First-principles data

[r²SCAN ΔSCF on r²SCAN+rVV10 geometries] amorphous SiO2 with 4.1 OH groups/nm², C atom (in a molecule with no bond to the surface; bonded to 2 H, O and C; C-O 1.43 Å, C-C 1.51 Å; one of 2 alike) of intact adsorbed (3-aminopropyl)triethoxysilane, coverage = 0.69/nm2 (remark: not checked against measurements; one small patch, and a learned potential made the glass; the surface is metastable, as it has a lower form): core-level C 1s binding-energy shift (relative to C bonded to 2 H, O and C in gaseous APTES) = 0.64 eV, initial-state part of the C 1s shift (relative to C bonded to 2 H, O and C in gaseous APTES) = 1.16 eV, final-state (screening) part of the C 1s shift (relative to C bonded to 2 H, O and C in gaseous APTES) = -0.52 eV